orthorhombic Mn2CsF6 in Imma, transition: Curie / r2SCAN+U fit to orders, Monte Carlo / Curie temperature T_C by total-energy mapping: 150 K
CsCaBi in Pnma / HSEsol / theoretical E_g^dir: 1.72 eV / theoretical density: 5.23 g/cm^3 / energy above the convex hull of competing phases: 62 meV/atom
K2BaFe6O11 in P4bm / r²SCAN / enthalpy of formation: -1.9 eV/atom
CuAu-I ordered GaInAs2 in P-4m2 / HSE / theoretical E_g^dir: 0.71 eV [measured: Ga0.5In0.5As (alloy, F-43m): band gap 0.75 eV]